Calculations on Ba2SnTe2S2(100) (P2_1/m, No. 11) (terminated by Te over Te and Sn, from the bulk band edges) with r2SCAN+rVV10 yield an electron affinity of 4.21 eV.
With r2SCAN+U, we obtain for MnNbF6(011) (P-1, No. 2) (terminated by half a plane of F over 2 F and MnNb) a γ_surf of 0.27 J m⁻².